DFT results

Q: What does r²SCAN+rVV10 give for tetragonal AsMnNa (P4/nmm, tetragonal)?
A: The ΔH_f is -0.67 eV per atom.

Task: estimate the r²SCAN result for jalpaite (Ag3CuS2).
Answer: ΔH_f -0.13 eV per atom

Q: What does r²SCAN give for rhombohedral F6PtZn (R-3, rhombohedral)?
A: The ΔH_f is -1.96 eV per atom.

Task: estimate the r²SCAN result for PdTeSe (P3m1).
Answer: ΔH_f -0.32 eV per atom

As measured, STi (P63/mmc) has a formation enthalpy of -65 kcal/mol (298 K).
Q: What does r²SCAN give for NiAs-type STi?
A: The ΔH_f is -1.59 eV per atom.

Task: estimate the r²SCANh result for cubic FrORb (F-43m, cubic).
Answer: ΔH_f -0.94 eV per atom

Q: What does r²SCAN give for half-Heusler PtScSn?
A: The ΔH_f is -1.11 eV per atom.

Task: estimate the r²SCAN result for monoclinic BrClF4Sb2 (Pm, monoclinic).
Answer: ΔH_f -1.92 eV per atom

Task: estimate the r²SCAN result for tetragonal As2BaCoNb (I-4m2, tetragonal).
Answer: ΔH_f -0.78 eV per atom

Task: estimate the r²SCAN result for rhombohedral HPSr (R3m, rhombohedral).
Answer: ΔH_f -0.91 eV per atom

In experiments on O7Ti4 (P-1), the formation enthalpy is -3389.6 kJ/mol (298 K).
Task: estimate the r²SCAN+U result for monoclinic O7Ti4 (C2/m, monoclinic).
Answer: ΔH_f -3.21 eV per atom

Task: estimate the r²SCAN+rVV10 result for rhombohedral AsGe2 (R-3m, rhombohedral).
Answer: ΔH_f 0.00 eV per atom

Q: What does r²SCAN+rVV10 give for rhombohedral BrZr (R-3m, rhombohedral)?
A: The ΔH_f is -1.18 eV per atom.

Q: What does r²SCAN give for tetragonal Na2RbS4Ta (I-42m, tetragonal)?
A: The ΔH_f is -1.40 eV per atom.

Q: What does PBEsol give for tetragonal Ga6NbZr (P4/mmm, tetragonal)?
A: The ΔH_f is -0.45 eV per atom.

Q: What does r²SCAN+D4 give for trigonal Cl3Ge2Li (P-3m1, trigonal)?
A: The ΔH_f is -1.12 eV per atom.

Task: estimate the r²SCAN result for rhombohedral B2Cu3LuO6 (R-3, rhombohedral).
Answer: ΔH_f -1.97 eV per atom

Task: estimate the r²SCAN result for orthorhombic O3RbTeTl (Pmn21, orthorhombic).
Answer: ΔH_f -1.24 eV per atom

Task: estimate the r²SCAN+rVV10 result for rhombohedral AlO3Sb (R3m, rhombohedral).
Answer: ΔH_f -2.30 eV per atom

Q: What does r²SCAN give for tetragonal Al3CaGe (I4mm, tetragonal)?
A: The ΔH_f is -0.26 eV per atom.

Task: estimate the r²SCAN+rVV10 result for hexagonal Li4Si3Zn5 (P-6m2, hexagonal).
Answer: ΔH_f -0.12 eV per atom

Q: What does r²SCAN give for tetragonal CoLiSi4 (I4/mcm, tetragonal)?
A: The ΔH_f is -0.12 eV per atom.

Task: estimate the r²SCAN result for Li2Ge2Br3Cl3 (R3).
Answer: ΔH_f -1.19 eV per atom

Task: estimate the r²SCAN result for hexagonal Be3FeV2 (P63/mmc, hexagonal).
Answer: ΔH_f -0.15 eV per atom

Q: What does r²SCAN give for rhombohedral B4CScV2 (R-3m, rhombohedral)?
A: The ΔH_f is -0.77 eV per atom.

Q: What does r²SCAN give for hexagonal MoSe4Ta (P-6m2, hexagonal)?
A: The ΔH_f is -0.83 eV per atom.

Task: estimate the r²SCAN+rVV10 result for trigonal HfI2SbZr (P3m1, trigonal).
Answer: ΔH_f -0.72 eV per atom

Q: What does r²SCAN+rVV10 give for tetragonal IPoPt (P42/mmc, tetragonal)?
A: The ΔH_f is -0.28 eV per atom.

Task: estimate the PBEsol result for Pt4SiH2 (Cmmm).
Answer: ΔH_f -0.31 eV per atom

Task: estimate the r²SCAN+rVV10 result for Hg5O (P-3m1).
Answer: ΔH_f -0.08 eV per atom

Q: What does r²SCAN give for orthorhombic PbTh2 (Pnma, orthorhombic)?
A: The ΔH_f is -0.31 eV per atom.

Q: What does r²SCAN give for tetragonal PbS4Sr3 (P4/mmm, tetragonal)?
A: The ΔH_f is -2.02 eV per atom.